We ran vdW-DF-cx on the (100) surface of Ca3Ag2 in P4/mbm (slab thickness = 12.0 Å) and found that its WF is 3.02 eV.